Computed values

The ligand transfer O* + SiF4 → O-SiF3* + F*, which hands F to a top Zn atom (originally bonded to 3 O) on clean (10-10)-oriented slab of wurtzite ZnO (1.34 nm² cell) was studied in r²SCAN+rVV10 (remark: the saddle covers only a later part of the step), where its q_Bader(Zn, reacting atom) at the TS equals 1.32 e, its q_Bader(O, reacting atom) at the TS equals -1.53 e, its q_Bader(Si, reacting atom) at the TS equals 3.37 e and its q_Bader(F, reacting atom) at the TS equals -0.77 e.